Calculations on rock-salt AlP with r2SCAN yield an a-axis lattice constant of 5.043 Å, a crystallographic density D$_{x}$ of 3.001 g cm⁻³, a mean nearest-neighbour distance of 2.522 Å and an average bond length from P to its 6 closest atoms of 2.522 Å. Experiment gives AlP (F-43m) a density of 2.424 g/cm³.
With PBEsol, we obtain for iron incorporated on the platinum sublattice ($\mathrm{Fe_{Pt}}$) (5-fold site) in triclinic Ga$_{7}$Pt$_{4}$Sr$_{3}$ (No. 2) (site fraction 1/8) a substitutional energy of 2.47 eV.
With vdW-DF-C09, we obtain for CrSb3Se8 (R-3m) an electronic DOS in a window of about ±0.4 eV centered on the Fermi energy of 0.328 states/eV per atom, a spin polarisation near the Fermi level of -1.90 % and a highest spin moment of any atom of 2.470 Bohr magnetons.
Calculations on a neutral nitrogen interstitial ($\mathrm{N_{i}}$) in tetragonal As$_{3}$In$_{4}$N (No. 115) (simulation box of 32 atoms) with r2SCAN+rVV10 yield a total magnetic moment per cell of 0.926 Bohr magnetons and a highest spin moment of any atom of 0.208 Bohr magnetons.
With N12, we obtain for Ag substituting for Pt (next to 2 Al, 4 Pt, 4 Sc and 1 Si) in Sc2Pt4AlSi (Amm2) (1 in 24) (remark: doubtful: it includes the strain energy of another functional's geometry) a substitutional energy of 1.58 eV.
Calculations on Rb substituting for Cs in CsBF4 (Pnma) (1 in 4) with PBEsol yield a substitutional energy of 0.12 eV.
Calculations on tetragonal B$_{2}$Ta$_{2}$W (No. 127) with r2SCAN+SOC yield an electronic DOS in a window of about ±0.2 eV centered on the Fermi energy of 0.168 states/eV per atom.
Calculations on the tetragonal Ca$_{4}$FeO$_{5}$ (100) surface (No. 87) (7.3 Å thick layer) with r2SCAN yield an ionisation energy of 1.59 eV.
With OFR2, we obtain for hexagonal RuSnU (No. 189) a magnetic moment per atom of 0.49 μ_B/atom.
With PBEsol, we obtain for a neutral vacant titanium site ($\mathrm{Va_{Ti}}$) in monoclinic Ga$_{2}$O$_{7}$Ti$_{2}$ (No. 14) (pure-element reservoirs, 44-atom supercell) a defect formation enthalpy ΔH$_{f}$ of 12.53 eV.
Calculations on the monoclinic Mo$_{6}$Nb$_{2}$W (110) surface (No. 12) (8.4 Å thick layer) with HSE06 yield an electronic DOS in a window of about ±0.2 eV centered on the Fermi energy of 0.623 states/eV per atom.
With HSE06, we obtain for a neutral Th-on-Mg antisite in Mg2Th (Fd-3m) (24-atom cell, Mg-rich) (remark: doubtful: it includes the strain energy of another functional's geometry) a defect formation enthalpy ΔH$_{f}$ of 0.68 eV.
With HSEsol, we obtain for the (110) surface of RuPt5 (P4/mmm) (3.9 Å film) an E$_{vac}$ − E$_{F}$ of 5.81 eV.
Calculations on orthorhombic CdSTe$_{3}$Zn$_{3}$ (No. 25) with TPSSh yield a calculated electronic band gap of 1.74 eV.
With HSE06, we obtain for tetragonal BiSeY (No. 129) (remark: doubtful) a calculated direct gap E$_{g}$,dir of 0.582 eV.
Calculations on the cubic CrMnSiV (110) surface (No. 216) (8.0 Å thick layer) with PET-OMat-S (machine-learned potential) yield a surface energy σ of 2.30 J/m^2.
With PET-OMat-S (machine-learned potential), we obtain for a neutral Au vacancy in Mg2Au2Ag (P4/mbm) (30-atom cell, from the pure elements) a defect formation enthalpy ΔH$_{f}$ of 0.96 eV.
With HSE06, we obtain for monoclinic C$_{2}$OSc$_{8}$ (No. 12) an electronic DOS in a window of about ±0.4 eV centered on the Fermi energy of 0.775 states/eV per atom.
With r2SCAN, we obtain for rhombohedral Co$_{3}$Hf$_{2}$Mn (No. 166) an electronic DOS in a window of about ±0.4 eV centered on the Fermi energy of 0.764 states/eV per atom, a spin polarisation near the Fermi level of -31.96 % and a highest spin moment of any atom of 2.845 Bohr magnetons.
Calculations on a neutral vacant bismuth site ($\mathrm{Va_{Bi}}$) (site 2 of 3) in monoclinic Bi$_{3}$SbSeTe$_{5}$ (No. 8) (simulation box of 30 atoms) with r2SCAN50 (remark: doubtful: the run may have ended in a false, metastable or unconverged electronic or spin state) yield a calculated largest gap near E$_{F}$ of 0.372 eV, a calculated highest occupied to lowest unoccupied eigenvalue gap of 0.000 eV, a total magnetic moment per cell of 0.500 Bohr magnetons and a highest spin moment of any atom of 0.590 Bohr magnetons.
With MACE-MPA-0 (machine-learned potential), we obtain for S substituting for Se (site 1 of 4) in Zn3Ga2Se6 (R3) (1 in 18) a substitutional energy of -0.16 eV.
With r2SCAN, we obtain for MgY2Sn9 (P4/mmm) an electronic DOS in a window of about ±0.4 eV centered on the Fermi energy of 0.436 states/eV per atom.
With LDA, we obtain for the tetragonal AgY$_{3}$Zn$_{2}$ (101) surface (No. 123) (13.4 Å thick layer) (remark: doubtful: it includes the strain energy of another functional's geometry) a surface energy σ of 1.46 J/m^2.
Calculations on the cubic IrSr$_{2}$ (110) surface (No. 225) (10.1 Å thick layer) with HSE06 yield an electronic DOS in a window of about ±0.2 eV centered on the Fermi energy of 0.761 states/eV per atom.